formula & case & functional & remark & upper-limit estimate of log10(k_∞ / s⁻¹) at T = 200 °C & upper-limit estimate of log10(k_∞ / s⁻¹) at T = 300 °C & upper-limit estimate of log10(k_∞ / s⁻¹) at T = 400 °C \\
\hline
gas-phase reaction V(NtBu)I3 → V(NtBu)I2 + I & - & a collision-limit estimate on ωB97M(2)//PBE0-D3(BJ) & not checked against measurements; far from the other functionals & -12.3 & -7.0 & -3.3 \\
gas-phase reaction VO(NEt2)3 → VO(NEt2)2 + NEt2 & - & a collision-limit estimate on ωB97M-V//PBE0-D3(BJ) & not checked against measurements & -8.3 & -3.2 & 0.4 \\
gas-phase reaction [BeCl2]2 → 2 BeCl2 & - & a collision-limit estimate on r²SCAN-D4//PBE0-D3(BJ) & not checked against measurements & 5.2 & 7.2 & 8.6 \\
the gas-phase reaction Ni(Me-amd)2 → Ni(Me-amd) + Me-amd & Me-amd: N,N'-dimethylacetamidinato & a collision-limit estimate on ωB97M(2)//PBE0-D3(BJ) & not checked against measurements & -22.1 & -14.5 & -9.1 \\
gas-phase reaction W(CO)4 → W(CO)3 + CO & - & a collision-limit estimate on PBE0-D3(BJ) & not checked against measurements & -4.1 & -0.3 & 2.4 \\
gas-phase reaction SnHCl3 → SnHCl2 + Cl & - & a collision-limit estimate on PBE0-D3(BJ) & not checked against measurements & -22.3 & -15.4 & -10.5 \\
gas-phase reaction BHI2 → BI2 + H & - & a collision-limit estimate on ωB97M(2)//PBE0-D3(BJ) & not checked against measurements & -30.3 & -22.1 & -16.3 \\
the gas-phase reaction ReO3Cl → ReO3 + Cl & - & a collision-limit estimate on ωB97M(2)//PBE0-D3(BJ) & not checked against measurements & -27.9 & -20.0 & -14.5 \\
gas-phase reaction Hf(CF3)(OMe)3 → Hf(OMe)3 + CF3 & - & a collision-limit estimate on CCSD(T)//PBE0-D3(BJ) & not checked against measurements & -16.0 & -9.5 & -5.0 \\
gas-phase reaction BMe2F → BMe2 + F & - & a collision-limit estimate on PBE0-D3(BJ) & not checked against measurements & -58.3 & -45.0 & -35.7 \\
the gas-phase reaction SiH(OMe)3 → Si(OMe)3 + H & - & a collision-limit estimate on ωB97M(2)//PBE0-D3(BJ) & not checked against measurements & -28.6 & -20.7 & -15.2 \\
gas-phase reaction TaCl4(OEt) → TaCl4 + OEt & - & a collision-limit estimate on CCSD(T)//PBE0-D3(BJ) & not checked against measurements & -25.1 & -17.3 & -11.8 \\
the gas-phase reaction HfCl3Br → HfCl3 + Br & - & a collision-limit estimate on ωB97M-V//PBE0-D3(BJ) & not checked against measurements & -30.2 & -22.0 & -16.3 \\
gas-phase reaction Rh(thd)3 → Rh(thd)2 + thd & thd: 2,2,6,6-tetramethyl-3,5-heptanedionato & a collision-limit estimate on ωB97M(2)//PBE0-D3(BJ) & not checked against measurements & -13.7 & -7.3 & -2.7 \\
gas-phase reaction Zn(NMe2)(OH) → Zn(OH) + NMe2 & - & a collision-limit estimate on ωB97M(2)//PBE0-D3(BJ) & not checked against measurements & -13.3 & -7.8 & -3.9 \\
gas-phase reaction AsH2(SH) → AsH2 + SH & - & a collision-limit estimate on CCSD(T)//PBE0-D3(BJ) & not checked against measurements & -10.1 & -5.3 & -2.0 \\
gas-phase reaction ZrCl4(OH2) → ZrCl4 + H2O & - & a collision-limit estimate on r²SCAN-D4//PBE0-D3(BJ) & not checked against measurements & 9.6 & 10.7 & 11.4 \\
gas-phase reaction InH2(hmds) → InH2 + hmds & hmds: bis(trimethylsilyl)amido & a collision-limit estimate on ωB97M(2)//PBE0-D3(BJ) & not checked against measurements & -19.7 & -13.0 & -8.2 \\
gas-phase reaction SbH2(NEt2) → SbH2 + NEt2 & - & a collision-limit estimate on PBE0-D3(BJ) & not checked against measurements & -2.0 & 1.6 & 4.0 \\
gas-phase reaction SiH3(iPr-amd) → SiH3 + iPr-amd & iPr-amd: N,N'-diisopropylacetamidinato & a collision-limit estimate on CCSD(T)//PBE0-D3(BJ) & not checked against measurements & -22.2 & -14.9 & -9.8 \\
gas-phase reaction [LiH]2 → 2 LiH & - & a collision-limit estimate on CCSD(T)//PBE0-D3(BJ) & not checked against measurements & -5.4 & -1.6 & 1.1 \\
the gas-phase reaction Te(NHMe)2 → Te(NHMe) + NHMe & - & a collision-limit estimate on PBE0-D3(BJ) & not checked against measurements & -1.9 & 1.7 & 4.3 \\
gas-phase reaction [PbI2]2 → 2 PbI2 & - & a collision-limit estimate on ωB97M-V//PBE0-D3(BJ) & not checked against measurements & 6.4 & 8.7 & 10.3 \\
gas-phase reaction YCp2(NH2) → YCp2 + NH2 & - & a collision-limit estimate on CCSD(T)//PBE0-D3(BJ) & not checked against measurements; the program warned about an electronic state & -27.9 & -19.8 & -14.2 \\